Compound  Symmetry  Case  Functional  Remark  Result
CdIn2SiAs2P2  Fmm2, orthorhombic  -  hybrid DFT (HSE06)  -  ΔH_f -0.3 eV per atom
Y2IrPdC  P4/mmm, tetragonal  -  hybrid DFT (HSE06)  -  B_0 129 GPa
CsLiMnTe2  I-4m2, tetragonal  under biaxial strain of +0.8% in the (001) plane  SevenNet-0 (machine-learned potential)  not the ground state; without LO-TO splitting  highest phonon wavenumber at q = 0 (without LO–TO splitting) 257 cm^-1
ZrNiAl  P63/mmc, hexagonal  -  SCAN+rVV10  -  calculated E_g 0.0 eV
Pb2CdS3  Immm, orthorhombic  -  HISS  -  calculated E_g 1.5 eV
BaAu2SiSe2Te2  C2  -  rev-vdW-DF2  doubtful: it includes the strain energy of another functional's geometry  ΔH_f -0.6 eV per atom
HfTiCN  I41md, tetragonal  -  DFT (r2SCAN)  -  ΔH_f -1.5 eV per atom
Zr6CN5  P4/mmm, tetragonal  -  r2SCAN+rVV10  -  ΔH_f -1.9 eV per atom